Computed values

According to r2SCAN+rVV10, tetragonal (P4mm) PbTiO3(001) sandwiched between short-circuited Pt(001) electrodes (17 cation planes thick, ending in PbO, fcc Pt strained to fit the film, abrupt single-domain model, with La in place of all the outermost cations at its top interface, polarized toward the top interface) (remark: not checked against measurements; carriers spilled into the film in r2SCAN+rVV10, so barriers and fields reflect a pinned band edge, not the interface) has an out-of-plane electric field in the film (negative if it opposes the polarization) of -4.7 MV/cm.
At the r2SCAN+rVV10 level, a wurtzite ZnO(0001) capacitor with Ru(0001) electrodes under short-circuit boundary conditions (8 cation planes thick, hcp Ru strained to fit the film, abrupt single-domain model) (remark: not checked against measurements; carriers spilled into the film in r2SCAN+rVV10, so barriers and fields reflect a pinned band edge, not the interface) shows an out-of-plane electric field in the film (negative if it opposes the polarization) of 5.8 MV/cm.
At the PBEsol on r2SCAN+rVV10 geometries level, a short-circuited MoN(0001)/GaN(0001)/MoN(0001) capacitor with a wurtzite film and Mo-terminated electrodes (8 cation planes thick, NiAs-type MoN strained to fit the film, single domain) (remark: not checked against measurements; an interface reacted; carriers spilled into the film in r2SCAN+rVV10, so barriers and fields reflect a pinned band edge, not the interface) shows an out-of-plane electric field in the film (negative if it opposes the polarization) of 2.9 MV/cm.
At the PBEsol on r2SCAN+rVV10 geometries level, a parallel-plate capacitor of wurtzite-type Al0.67Sc0.33N(0001) with both Pt(111) plates grounded (MFM stack with abrupt interfaces, single-domain FE of 6 cation layers, lower-fraction cation in ordered zigzag chains, FCC platinum strained to the FE lattice) (remark: not checked against measurements; the film is so thin that its interfaces distort its middle) shows an out-of-plane electric field in the film (negative if it opposes the polarization) of 1.6 MV/cm.
At the RPBE on r2SCAN+rVV10 geometries level, (111)-oriented polar orthorhombic Hf0.5Zr0.5O2 (space group Pca2_1) between short-circuited (0001)-oriented ruthenium electrodes (6 cation planes thick, ordered alloy, hcp Ru strained to fit the film, abrupt single-domain model, polarization counted from cubic fluorite, with Nb in place of all the outermost cations and 1/2 O added for each outermost cation at its top interface, polarized away from the top interface) (remark: not checked against measurements) shows an out-of-plane electric field in the film (negative if it opposes the polarization) of 3.7 MV/cm.
At the TASK on r2SCAN+rVV10 geometries level, (001)-oriented polar orthorhombic Hf0.5Zr0.5O2 (space group Pca2_1) between short-circuited (110)-oriented molybdenum electrodes (thickness 8 cation layers, ordered alloy, bcc-Mo strained to the film's in-plane lattice, single domain, abrupt interfaces, cubic fluorite as the polarization reference, top interface enriched by 1/6 O per outermost cation, polarization pointing up) (remark: not checked against measurements) shows an out-of-plane electric field in the film (negative if it opposes the polarization) of -0.6 MV/cm.
According to r2SCAN+rVV10, (001)-oriented polar orthorhombic Hf0.5Zr0.5O2 (space group Pca2_1) between short-circuited (110)-oriented tungsten electrodes (monodomain ferroelectric 8 cation layers thick, bcc W strained to be commensurate with it, ordered cation sublattice, sharp interfaces, zero of polarization at cubic fluorite) (remark: not checked against measurements) has an out-of-plane electric field in the film (negative if it opposes the polarization) of 1.5 MV/cm.
According to RPBE on r2SCAN+rVV10 geometries, tetragonal (P4mm) BaTiO3(001) sandwiched between short-circuited Ag(001) electrodes (17 cation planes thick, ending in TiO2, fcc Ag strained to fit the film, abrupt single-domain model) (remark: not checked against measurements; sensitive to the k-mesh; sensitive to spin; carriers spilled into the film in r2SCAN+rVV10, so barriers and fields reflect a pinned band edge, not the interface) has an out-of-plane electric field in the film (negative if it opposes the polarization) of -0.2 MV/cm.
According to TASK on r2SCAN+rVV10 geometries, the short-circuited ZrB2(0001)/Pca2_1-HfO2(001)/ZrB2(0001) heterostructure with each electrode terminated by its B plane (MFM stack with abrupt interfaces, single-domain FE of 8 cation layers, AlB2-type ZrB2 strained to the FE lattice, P counted from nonpolar cubic fluorite) (remark: not checked against measurements) has an out-of-plane electric field in the film (negative if it opposes the polarization) of 4.7 MV/cm.
According to PBEsol on r2SCAN+rVV10 geometries, an MFM capacitor of tetragonal (P4mm) BaTiO3 (001) with its Ru-terminated RuAl(001) top and bottom electrodes shorted (16 cation planes thick, ending in TiO2 below and BaO above, CsCl-type RuAl strained to fit the film, abrupt single-domain model, polarized away from the top interface) (remark: not checked against measurements; the electrode is strained by up to 5.9%; carriers spilled into the film in r2SCAN+rVV10, so barriers and fields reflect a pinned band edge, not the interface) has an out-of-plane electric field in the film (negative if it opposes the polarization) of 0.1 MV/cm.
At the RPBE on r2SCAN+rVV10 geometries level, a short-circuited SrRuO3/BaTiO3/SrRuO3 (001) capacitor with a tetragonal P4mm film and SrO-terminated electrodes (17 cation planes thick, ending in TiO2, cubic perovskite SrRuO3 strained to fit the film, abrupt single-domain model, with Zr in place of all the outermost cations at its top interface, polarized toward the top interface) (remark: not checked against measurements) shows an out-of-plane electric field in the film (negative if it opposes the polarization) of -1.7 MV/cm.
At the PBEsol on r2SCAN+rVV10 geometries level, a shorted capacitor of polar (Pca21) HfO2 (001) between Ta-ended TaN(111) electrodes (8 cation planes thick, rock-salt TaN strained to fit the film, abrupt single-domain model, polarization counted from cubic fluorite) (remark: not checked against measurements; an electrode reconstructed) shows an out-of-plane electric field in the film (negative if it opposes the polarization) of 3.5 MV/cm.